ZnO (P63mc) with Ge on 2.78% of the Zn sites (1.2×10²¹ cm⁻³), periodic array of neutral dopants, at the undoped r2SCAN lattice, no spin-orbit coupling; r²SCAN (remark: the same calculation in HSE06 missed its lab check); electron optical effective mass: 0.574 mₑ; bare plasma frequency ω_p: 2.38 eV